Relaxed structures from a DFT study of interstitial Li at the Ga core of the Lomer edge dislocation in GaP (F-43m)

They can include metastable forms and reference structures, such as a clean host or a free molecule. Learned potentials proposed many of the starting structures, and made any amorphous part.

The defect in the dipole's cell (Ga280LiP280, charge -1), relaxed in r2SCAN:
561
Lattice="19.1433 -19.3605 -1.9294 19.1434 19.3605 1.9258 0 0 15.4207" pbc="T T T"
Ga 19.156 -17.291 -0.001
P 21.177 -15.911 -0.001
P 17.373 -15.837 0
Ga 19.665 -11.752 0
Ga 23.492 -11.799 0.001
Ga 15.91 -11.664 0
Ga 12.145 -11.508 0
P 25.492 -10.465 -0.002
P 21.6 -10.373 0
P 10.206 -10.251 0.001
P 14.076 -10.256 0
P 17.821 -10.325 0
Ga 8.291 -6.415 0.001
Ga 12.123 -6.415 0
Ga 15.881 -6.304 0
Ga 19.609 -6.214 0
Ga 23.471 -6.201 -0.001
Ga 27.393 -6.143 -0.001
Ga 31.309 -6.143 -0.002
P 10.207 -5.161 0.001
P 6.457 -5.019 0.001
P 13.957 -5.019 0
P 17.667 -4.836 0.001
P 21.484 -4.822 -0.001
P 25.373 -4.772 0
P 33.328 -4.771 -0.003
P 29.351 -4.693 -0.002
Ga 8.968 -1.217 0.027
Ga 11.448 -1.217 0.027
Ga 5.291 -0.794 0.002
Ga 15.124 -0.794 0.001
Ga 1.445 -0.708 0.002
Ga 18.97 -0.708 0
Ga 22.856 -0.662 0
Ga 35.846 -0.661 -0.003
Ga 26.779 -0.582 -0.002
Ga 31.918 -0.581 -0.002
P 18.775 -18.637 1.926
Ga 17.596 -14.486 1.927
Ga 21.392 -14.544 1.927
P 23.404 -13.2 1.926
P 19.552 -13.115 1.927
P 15.836 -12.986 1.927
Ga 10.207 -8.963 1.928
Ga 14.071 -8.965 1.927
Ga 17.829 -8.987 1.927
Ga 21.611 -8.985 1.928
Ga 25.49 -9.032 1.926
P 8.272 -7.7 1.929
P 12.142 -7.7 1.928
P 15.948 -7.617 1.928
P 19.697 -7.582 1.928
P 23.543 -7.608 1.926
P 27.414 -7.581 1.926
Ga 10.207 -3.893 1.933
Ga 6.564 -3.708 1.925
Ga 13.851 -3.709 1.924
Ga 17.485 -3.478 1.928
Ga 21.309 -3.445 1.927
Ga 25.251 -3.367 1.927
Ga 33.45 -3.366 1.925
Ga 29.35 -3.249 1.927
P 8.457 -2.431 1.947
P 11.958 -2.432 1.948
P 4.907 -2.124 1.932
P 15.508 -2.124 1.931
P 19.299 -2.058 1.928
P 23.164 -2.029 1.928
P 35.538 -2.027 1.925
P 27.17 -1.923 1.926
P 31.53 -1.923 1.926
Ga 7.856 1.846 1.935
Ga 12.56 1.845 1.935
Ga 3.874 2.022 1.931
Ga 16.541 2.022 1.929
Ga 20.402 2.069 1.928
Ga 24.157 2.133 1.926
Ga 34.542 2.133 1.926
Ga 27.698 2.563 1.927
Ga 31 2.562 1.924
P 10.208 2.982 1.933
P 5.986 3.334 1.929
P 14.429 3.335 1.928
P 18.381 3.45 1.928
P 22.183 3.525 1.927
P 25.756 3.774 1.927
P 32.942 3.774 1.925
P 29.349 4.114 1.926
Ga 8.27 7.416 1.929
Ga 12.145 7.416 1.929
Ga 16.066 7.561 1.931
Ga 19.892 7.609 1.927
Ga 23.646 7.697 1.927
Ga 27.411 7.852 1.926
P 10.207 8.874 1.927
P 14.067 8.895 1.928
P 17.957 8.988 1.928
P 21.736 9.037 1.927
P 25.481 9.105 1.927
Ga 19.949 13.147 1.927
Ga 23.677 13.057 1.927
Ga 16.087 13.16 1.928
P 18.074 14.539 1.928
P 21.89 14.525 1.928
Ga 19.158 -17.291 3.854
P 21.179 -15.911 3.853
P 17.374 -15.837 3.854
Ga 19.666 -11.753 3.855
Ga 23.494 -11.803 3.854
Ga 15.91 -11.664 3.854
Ga 12.145 -11.508 3.855
P 25.491 -10.465 3.853
P 21.602 -10.375 3.855
P 10.206 -10.251 3.856
P 14.076 -10.256 3.855
P 17.821 -10.325 3.855
Ga 8.29 -6.412 3.856
Ga 12.124 -6.412 3.856
Ga 15.878 -6.3 3.854
Ga 19.607 -6.212 3.855
Ga 23.471 -6.201 3.854
Ga 27.393 -6.144 3.854
Ga 31.309 -6.145 3.853
P 10.207 -5.161 3.862
P 6.459 -5.013 3.855
P 13.956 -5.014 3.854
P 17.666 -4.834 3.856
P 21.483 -4.822 3.854
P 25.373 -4.772 3.855
P 33.328 -4.771 3.852
P 29.351 -4.696 3.853
Ga 8.998 -1.168 3.867
Ga 11.418 -1.168 3.867
Ga 5.31 -0.781 3.858
Ga 15.105 -0.781 3.857
Ga 1.451 -0.705 3.857
Ga 18.965 -0.705 3.855
Ga 22.854 -0.661 3.855
Ga 35.848 -0.66 3.852
Ga 26.78 -0.581 3.853
Ga 31.918 -0.58 3.854
P 7.418 0.522 3.856
P 12.997 0.522 3.856
P 3.51 0.675 3.857
P 16.905 0.675 3.855
P 20.784 0.722 3.855
P 24.655 0.813 3.854
P 34.046 0.813 3.853
P 28.232 1.291 3.855
P 30.467 1.291 3.852
Ga 10.208 4.458 3.861
Ga 6.15 4.722 3.858
Ga 14.264 4.722 3.857
Ga 18.165 4.817 3.856
Ga 21.96 4.875 3.854
Ga 25.656 5.092 3.854
Ga 33.042 5.092 3.853
Ga 29.35 5.357 3.854
P 8.248 5.968 3.856
P 12.166 5.968 3.855
P 16.153 6.161 3.855
P 20.005 6.247 3.854
P 23.72 6.376 3.854
P 27.418 6.573 3.854
P 31.281 6.573 3.854
Ga 10.207 10.323 3.855
Ga 14.069 10.329 3.856
Ga 17.946 10.376 3.855
Ga 21.728 10.374 3.855
Ga 25.486 10.396 3.854
P 23.609 11.744 3.855
P 12.144 11.779 3.855
P 16.015 11.754 3.855
P 19.86 11.779 3.855
Ga 18.249 15.916 3.855
Ga 22.074 15.883 3.855
P 20.259 17.303 3.856
P 18.775 -18.637 5.781
Ga 17.595 -14.487 5.782
Ga 21.392 -14.544 5.78
P 23.404 -13.2 5.781
P 19.551 -13.116 5.782
P 15.836 -12.985 5.782
Ga 10.207 -8.961 5.783
Ga 14.071 -8.965 5.782
Ga 17.828 -8.985 5.782
Ga 21.611 -8.985 5.781
Ga 25.489 -9.032 5.781
P 8.271 -7.7 5.783
P 12.143 -7.7 5.783
P 15.947 -7.615 5.782
P 19.696 -7.582 5.782
P 23.542 -7.608 5.781
P 27.414 -7.581 5.781
Ga 10.207 -3.873 5.783
Ga 6.569 -3.705 5.783
Ga 13.846 -3.705 5.783
Ga 17.481 -3.474 5.782
Ga 21.308 -3.444 5.781
Ga 25.25 -3.367 5.782
Ga 33.45 -3.366 5.78
Ga 29.35 -3.249 5.78
P 8.45 -2.422 5.783
P 11.965 -2.422 5.783
P 4.909 -2.122 5.783
P 15.505 -2.122 5.782
P 19.298 -2.057 5.782
P 23.163 -2.028 5.782
P 35.539 -2.027 5.78
P 27.169 -1.923 5.781
P 31.531 -1.923 5.781
Ga 7.856 1.844 5.783
Ga 12.56 1.844 5.783
Ga 3.877 2.023 5.784
Ga 16.538 2.023 5.782
Ga 20.4 2.069 5.782
Ga 24.156 2.133 5.781
Ga 34.543 2.133 5.781
Ga 27.698 2.563 5.783
Ga 31 2.562 5.78
P 10.208 2.985 5.783
P 5.987 3.336 5.783
P 14.428 3.336 5.782
P 18.38 3.449 5.783
P 22.182 3.525 5.781
P 25.756 3.774 5.782
P 32.942 3.774 5.78
P 29.349 4.114 5.781
Ga 8.27 7.417 5.783
Ga 12.145 7.417 5.783
Ga 16.064 7.557 5.783
Ga 19.891 7.609 5.782
Ga 23.646 7.697 5.782
Ga 27.411 7.852 5.781
P 10.207 8.875 5.783
P 14.067 8.896 5.783
P 17.955 8.986 5.782
P 21.735 9.036 5.782
P 25.48 9.105 5.782
Ga 19.95 13.149 5.782
Ga 23.68 13.061 5.781
Ga 16.087 13.16 5.783
P 18.075 14.54 5.783
P 21.892 14.527 5.783
Ga 19.156 -17.291 7.708
P 21.177 -15.911 7.708
P 17.373 -15.837 7.71
Ga 19.664 -11.752 7.709
Ga 23.492 -11.799 7.705
Ga 15.91 -11.664 7.709
Ga 12.145 -11.508 7.71
P 25.492 -10.465 7.708
P 21.6 -10.373 7.709
P 10.206 -10.25 7.71
P 14.076 -10.256 7.71
P 17.821 -10.325 7.709
Ga 8.29 -6.412 7.71
Ga 12.124 -6.412 7.709
Ga 15.878 -6.3 7.711
Ga 19.608 -6.213 7.709
Ga 23.47 -6.201 7.709
Ga 27.393 -6.143 7.709
Ga 31.309 -6.143 7.708
P 10.207 -5.161 7.704
P 6.459 -5.013 7.712
P 13.956 -5.014 7.711
P 17.666 -4.834 7.709
P 21.483 -4.822 7.709
P 25.372 -4.772 7.71
P 33.329 -4.771 7.707
P 29.351 -4.693 7.709
Ga 8.997 -1.168 7.699
Ga 11.418 -1.169 7.699
Ga 5.31 -0.781 7.709
Ga 15.105 -0.781 7.708
Ga 1.451 -0.704 7.711
Ga 18.964 -0.705 7.709
Ga 22.854 -0.661 7.71
Ga 35.848 -0.66 7.707
Ga 26.779 -0.582 7.708
Ga 31.919 -0.581 7.709
P 7.418 0.522 7.71
P 12.997 0.522 7.71
P 3.51 0.675 7.711
P 16.905 0.676 7.708
P 20.784 0.722 7.71
P 24.654 0.814 7.709
P 34.047 0.813 7.708
P 28.232 1.289 7.71
P 30.466 1.29 7.707
Ga 10.208 4.458 7.705
Ga 6.15 4.722 7.709
Ga 14.264 4.722 7.708
Ga 18.166 4.816 7.709
Ga 21.961 4.874 7.709
Ga 25.657 5.092 7.709
Ga 33.042 5.092 7.708
Ga 29.35 5.357 7.709
P 8.248 5.968 7.71
P 12.166 5.968 7.71
P 16.153 6.161 7.711
P 20.005 6.246 7.709
P 23.72 6.376 7.709
P 27.418 6.573 7.709
P 31.281 6.573 7.708
Ga 10.207 10.323 7.71
Ga 14.069 10.329 7.711
Ga 17.947 10.377 7.708
Ga 21.729 10.376 7.709
Ga 25.486 10.396 7.709
P 23.611 11.746 7.709
P 12.144 11.779 7.711
P 16.015 11.754 7.71
P 19.861 11.779 7.709
Ga 18.251 15.917 7.71
Ga 22.077 15.886 7.71
P 20.26 17.304 7.71
P 18.772 -18.638 9.636
Ga 17.594 -14.486 9.637
Ga 21.389 -14.543 9.634
P 23.399 -13.194 9.634
P 19.549 -13.114 9.637
P 15.835 -12.985 9.637
Ga 10.207 -8.963 9.638
Ga 14.071 -8.965 9.637
Ga 17.829 -8.987 9.637
Ga 21.611 -8.985 9.637
Ga 25.489 -9.032 9.635
P 8.272 -7.7 9.637
P 12.142 -7.7 9.637
P 15.948 -7.617 9.637
P 19.697 -7.583 9.636
P 23.542 -7.608 9.636
P 27.414 -7.581 9.636
Ga 10.207 -3.893 9.632
Ga 6.564 -3.708 9.642
Ga 13.851 -3.708 9.641
Ga 17.485 -3.478 9.636
Ga 21.309 -3.445 9.636
Ga 25.251 -3.367 9.637
Ga 33.45 -3.366 9.635
Ga 29.35 -3.249 9.637
P 8.457 -2.431 9.62
P 11.958 -2.431 9.62
P 4.907 -2.123 9.635
P 15.508 -2.124 9.634
P 19.299 -2.058 9.636
P 23.164 -2.029 9.637
P 35.538 -2.027 9.634
P 27.17 -1.923 9.636
P 31.53 -1.923 9.636
Ga 7.856 1.846 9.631
Ga 12.56 1.846 9.631
Ga 3.874 2.022 9.637
Ga 16.541 2.022 9.634
Ga 20.402 2.069 9.637
Ga 24.157 2.133 9.636
Ga 34.542 2.133 9.636
Ga 27.698 2.563 9.637
Ga 31 2.562 9.634
P 10.207 2.982 9.633
P 5.986 3.335 9.638
P 14.429 3.335 9.637
P 18.381 3.45 9.637
P 22.183 3.525 9.637
P 25.756 3.774 9.637
P 32.942 3.774 9.636
P 29.349 4.114 9.636
Ga 8.27 7.416 9.636
Ga 12.145 7.417 9.636
Ga 16.066 7.561 9.635
Ga 19.892 7.61 9.636
Ga 23.646 7.697 9.637
Ga 27.411 7.853 9.636
P 10.207 8.874 9.638
P 14.067 8.895 9.639
P 17.957 8.988 9.636
P 21.736 9.037 9.636
P 25.481 9.105 9.636
Ga 19.95 13.148 9.637
Ga 23.68 13.06 9.637
Ga 16.088 13.16 9.637
P 18.075 14.54 9.637
P 21.892 14.527 9.636
Ga 8.968 -1.215 11.54
Ga 11.447 -1.216 11.54
Ga 19.147 -17.292 11.564
P 21.162 -15.906 11.564
P 17.368 -15.836 11.565
Ga 19.665 -11.753 11.565
Ga 23.493 -11.8 11.564
Ga 15.91 -11.664 11.565
Ga 12.145 -11.508 11.565
P 25.492 -10.465 11.563
P 21.601 -10.374 11.565
P 10.206 -10.251 11.565
P 14.076 -10.256 11.565
P 17.821 -10.325 11.565
Ga 8.291 -6.415 11.566
Ga 12.123 -6.415 11.565
Ga 15.881 -6.304 11.565
Ga 19.609 -6.214 11.564
Ga 23.471 -6.201 11.564
Ga 27.393 -6.144 11.564
Ga 31.309 -6.145 11.563
P 10.207 -5.161 11.565
P 6.457 -5.019 11.565
P 13.957 -5.019 11.565
P 17.667 -4.836 11.564
P 21.484 -4.822 11.564
P 25.373 -4.772 11.565
P 33.328 -4.771 11.562
P 29.351 -4.696 11.564
Ga 5.292 -0.794 11.565
Ga 15.123 -0.794 11.564
Ga 1.445 -0.708 11.566
Ga 18.97 -0.708 11.564
Ga 22.856 -0.662 11.565
Ga 35.846 -0.661 11.562
Ga 26.781 -0.581 11.563
Ga 31.917 -0.58 11.564
P 7.411 0.515 11.561
P 13.004 0.515 11.56
P 3.504 0.675 11.564
P 16.911 0.675 11.562
P 20.787 0.722 11.565
P 24.656 0.813 11.564
P 34.045 0.812 11.563
P 28.232 1.291 11.565
P 30.466 1.29 11.562
Ga 10.208 4.452 11.551
Ga 6.145 4.734 11.552
Ga 14.27 4.734 11.55
Ga 18.169 4.818 11.563
Ga 21.961 4.875 11.564
Ga 25.657 5.092 11.564
Ga 33.042 5.092 11.563
Ga 29.35 5.357 11.564
P 8.249 5.966 11.566
P 12.165 5.966 11.566
P 16.159 6.167 11.563
P 20.007 6.248 11.564
P 23.721 6.376 11.564
P 27.419 6.573 11.564
P 31.281 6.573 11.563
Ga 10.207 10.323 11.565
Ga 14.069 10.329 11.565
Ga 17.946 10.376 11.564
Ga 21.728 10.374 11.564
Ga 25.486 10.396 11.564
P 23.609 11.744 11.563
P 12.144 11.779 11.565
P 16.015 11.754 11.565
P 19.86 11.779 11.564
Ga 18.249 15.916 11.565
Ga 22.074 15.882 11.563
P 20.259 17.303 11.564
P 18.772 -18.638 13.492
Ga 17.594 -14.487 13.493
Ga 21.389 -14.543 13.494
P 23.399 -13.194 13.494
P 19.549 -13.114 13.493
P 15.835 -12.985 13.493
Ga 10.207 -8.964 13.493
Ga 14.071 -8.965 13.493
Ga 17.83 -8.988 13.492
Ga 21.611 -8.985 13.493
Ga 25.49 -9.032 13.491
P 8.272 -7.701 13.493
P 12.142 -7.701 13.493
P 15.948 -7.618 13.493
P 19.697 -7.583 13.492
P 23.543 -7.608 13.492
P 27.414 -7.581 13.492
Ga 10.207 -3.889 13.493
Ga 6.558 -3.716 13.493
Ga 13.857 -3.716 13.493
Ga 17.489 -3.482 13.492
Ga 21.31 -3.446 13.492
Ga 25.251 -3.367 13.492
Ga 33.449 -3.366 13.49
Ga 29.35 -3.249 13.49
P 8.449 -2.433 13.493
P 11.966 -2.434 13.493
P 4.904 -2.128 13.494
P 15.511 -2.128 13.493
P 19.3 -2.058 13.492
P 23.164 -2.029 13.493
P 35.537 -2.027 13.49
P 27.17 -1.923 13.491
P 31.53 -1.923 13.491
Li 10.212 0.346 13.496
Ga 7.719 1.856 13.494
Ga 12.697 1.857 13.493
Ga 3.843 2.017 13.494
Ga 16.572 2.017 13.492
Ga 20.411 2.068 13.493
Ga 24.16 2.132 13.492
Ga 34.539 2.132 13.491
Ga 27.698 2.563 13.493
Ga 31 2.562 13.49
P 10.208 2.986 13.493
P 5.929 3.369 13.494
P 14.486 3.369 13.492
P 18.397 3.455 13.493
P 22.188 3.526 13.492
P 25.758 3.775 13.492
P 32.94 3.774 13.491
P 29.349 4.115 13.492
Ga 8.27 7.417 13.493
Ga 12.144 7.417 13.493
Ga 16.065 7.56 13.493
Ga 19.891 7.609 13.492
Ga 23.646 7.697 13.492
Ga 27.411 7.852 13.491
P 10.207 8.874 13.493
P 14.066 8.896 13.494
P 17.956 8.988 13.492
P 21.735 9.036 13.492
P 25.481 9.105 13.492
Ga 19.949 13.147 13.492
Ga 23.677 13.057 13.491
Ga 16.087 13.16 13.493
P 18.074 14.539 13.492
P 21.89 14.525 13.491
P 7.411 0.515 15.426
P 13.004 0.514 15.426
P 3.504 0.675 15.425
P 16.911 0.675 15.422
P 20.787 0.722 15.421
P 24.655 0.814 15.419
P 34.045 0.813 15.419
P 28.232 1.29 15.421
P 30.466 1.289 15.417
Ga 10.208 4.452 15.436
Ga 6.145 4.733 15.436
Ga 14.27 4.733 15.435
Ga 18.169 4.817 15.423
Ga 21.962 4.875 15.42
Ga 25.657 5.092 15.42
Ga 33.042 5.092 15.419
Ga 29.35 5.357 15.419
P 8.249 5.966 15.421
P 12.166 5.966 15.42
P 16.159 6.167 15.423
P 20.007 6.247 15.42
P 23.721 6.376 15.42
P 27.419 6.573 15.419
P 31.281 6.573 15.419
Ga 10.207 10.323 15.421
Ga 14.068 10.329 15.422
Ga 17.946 10.376 15.42
Ga 21.727 10.374 15.42
Ga 25.486 10.395 15.419
P 23.609 11.743 15.419
P 12.144 11.779 15.421
P 16.015 11.754 15.42
P 19.86 11.779 15.42
Ga 18.248 15.916 15.42
Ga 22.07 15.879 15.42
P 20.258 17.303 15.42
